Computed values

## NbHBr6 (P-1)
r2SCAN+rVV10 shifted to the HSE06 gap results
long-wavelength refractive index: 2.35
high-frequency dielectric constant ε_∞: 5.52
refractive index at a wavelength of 589 nm: 2.74
Δn(λ → ∞): 0.428
birefringence (λ = 589 nm): 0.680
E_onset (direct absorption, α = 1/μm): 2.35 eV

## CuSe2Br (P21/c)
r2SCAN+rVV10 shifted to the HSE06 gap results
long-wavelength refractive index: 2.80
high-frequency dielectric constant ε_∞: 7.82
refractive index at a wavelength of 589 nm: 3.56
Δn(λ → ∞): 0.510
birefringence (λ = 589 nm): 1.177
E_onset (direct absorption, α = 1/μm): 1.74 eV

## K2Cd2Si2O7 (P-31m)
r2SCAN shifted to the HSE06 gap results
long-wavelength refractive index: 1.73
high-frequency dielectric constant ε_∞: 3.00
refractive index at a wavelength of 589 nm: 1.75
Δn(λ → ∞): 0.005
birefringence (λ = 589 nm): 0.005
Abbe number: 53

## RbSrI2Cl (P4/mmm)
r2SCAN shifted to the HSE06 gap + spin-orbit coupling results
long-wavelength refractive index: 1.72
high-frequency dielectric constant ε_∞: 2.95
refractive index at a wavelength of 589 nm: 1.76
Δn(λ → ∞): 0.043
birefringence (λ = 589 nm): 0.051
Abbe number: 26

## BiCrTaO6 (Cmm2)
r2SCAN+U shifted to the HSE06 gap results
long-wavelength refractive index: 2.48
high-frequency dielectric constant ε_∞: 6.13
refractive index at a wavelength of 589 nm: 2.30
Δn(λ → ∞): 0.242
birefringence (λ = 589 nm): 0.147
E_onset (direct absorption, α = 1/μm): 1.50 eV

## Rb4IrO4 (I4/m)
r2SCAN shifted to the HSE06 gap results
long-wavelength refractive index: 1.89
high-frequency dielectric constant ε_∞: 3.56
refractive index at a wavelength of 589 nm: 1.97
Δn(λ → ∞): 0.234
birefringence (λ = 589 nm): 0.277
E_onset (direct absorption, α = 1/μm): 2.46 eV

## lithium dititanate (C2/m)
r2SCAN shifted to the HSE06 gap results
long-wavelength refractive index: 1.88
high-frequency dielectric constant ε_∞: 3.53
refractive index at a wavelength of 589 nm: 1.92
Δn(λ → ∞): 0.169
birefringence (λ = 589 nm): 0.187
Abbe number: 29

## Fr3ThF7 (Cm)
r2SCAN shifted to the HSE06 gap + spin-orbit coupling results
long-wavelength refractive index: 1.50
high-frequency dielectric constant ε_∞: 2.26
refractive index at a wavelength of 589 nm: 1.51
Δn(λ → ∞): 0.009
birefringence (λ = 589 nm): 0.009
Abbe number: 74

## SrCaAl2Si2N6 (P1)
r2SCAN shifted to the HSE06 gap results
long-wavelength refractive index: 2.05
high-frequency dielectric constant ε_∞: 4.22
refractive index at a wavelength of 589 nm: 2.10
Δn(λ → ∞): 0.045
birefringence (λ = 589 nm): 0.052
Abbe number: 35

## C10H15N3O5 (P21)
r2SCAN+rVV10 shifted to the HSE06 gap results
long-wavelength refractive index: 1.67
high-frequency dielectric constant ε_∞: 2.80
refractive index at a wavelength of 589 nm: 1.70
Δn(λ → ∞): 0.239
birefringence (λ = 589 nm): 0.273
Abbe number: 32

## NaInAl2Br8 (P-3m1)
r2SCAN+rVV10 shifted to the HSE06 gap results
long-wavelength refractive index: 1.75
high-frequency dielectric constant ε_∞: 3.05
refractive index at a wavelength of 589 nm: 1.79
Δn(λ → ∞): 0.030
birefringence (λ = 589 nm): 0.032
Abbe number: 24

## K2PbCd2Te4 (C2/m)
r2SCAN+rVV10 shifted to the HSE06 gap results
long-wavelength refractive index: 2.73
high-frequency dielectric constant ε_∞: 7.44
refractive index at a wavelength of 589 nm: 3.13
Δn(λ → ∞): 0.034
birefringence (λ = 589 nm): 0.031
E_onset (direct absorption, α = 1/μm): 2.36 eV

## CeMg2TiN4 (Pmn21)
r2SCAN shifted to the HSE06 gap results
long-wavelength refractive index: 2.54
high-frequency dielectric constant ε_∞: 6.46
refractive index at a wavelength of 589 nm: 2.74
Δn(λ → ∞): 0.168
birefringence (λ = 589 nm): 0.217
Abbe number: 8.3

## zinc selenite (C2/m)
r2SCAN+rVV10 shifted to the HSE06 gap results
long-wavelength refractive index: 1.89
high-frequency dielectric constant ε_∞: 3.58
refractive index at a wavelength of 589 nm: 1.93
Δn(λ → ∞): 0.211
birefringence (λ = 589 nm): 0.228
Abbe number: 33

## Y7Cu3Te12 (P1)
r2SCAN+rVV10 shifted to the HSE06 gap results
long-wavelength refractive index: 3.02
high-frequency dielectric constant ε_∞: 9.14
refractive index at a wavelength of 589 nm: 4.12
Δn(λ → ∞): 0.020
birefringence (λ = 589 nm): 0.414
E_onset (direct absorption, α = 1/μm): 1.93 eV

## K2TlVO4 (Pmmn)
r2SCAN shifted to the HSE06 gap results
long-wavelength refractive index: 1.92
high-frequency dielectric constant ε_∞: 3.70
refractive index at a wavelength of 589 nm: 1.98
Δn(λ → ∞): 0.034
birefringence (λ = 589 nm): 0.034
Abbe number: 22